Simulation summary

cubic ordered In0.25Al0.75P [P-43m], Mo replacing In (MoIn), chemically ordered alloy by DD-RSH-CAM -> emission FWHM at 300 K for hole capture in charge state 0 0.29 eV
tetragonal ZrSiO4 [I4_1/amd], interstitial Mg (Mg(i)) by DD-RSH-CAM (remark: the carriers may be the host's own; a lower state may be missing; this method missed its lab check on levels) -> emission FWHM at 300 K for hole capture in charge state +1 0.75 eV
ScAl7N8 [Cm], Nb on Al's site, an ordered alloy, on the 2a site with 4 N neighbours at a mean 1.91 Å by DD-RSH-CAM -> emission FWHM at 300 K for hole capture in charge state +1 0.66 eV